Calculated properties

ZrTi3Pd4In2Sb2 in C2 by DFT-HSE06 -> calculated band gap Eg 0.70 eV